Simulation summary

Crystal  Symmetry  Theory  Average volume per atom [Å^3/atom]
KInAt4  I-42m  DFT (r2SCAN)  52.6
Zn2(NH3)H(BH4)2(NH2)  Cm  DFT (PBE)  10.4
hexagonal Zr2Mn4P3  P-62m, hexagonal  DFT (r2SCAN)  13.9
LiCu3VTe4  P-43m  DFT (r2SCAN)  24.9
tetragonal Cs2SbF5  I4mm, tetragonal  DFT (r2SCAN)  23.9
monoclinic MgSiSe3  P2_1, monoclinic  r2SCAN+rVV10  26.3
AuBP2  P42/ncm  DFT (r2SCAN)  16.8
K2AgCuF6  P4/mbm  DFT (r2SCAN)  14.5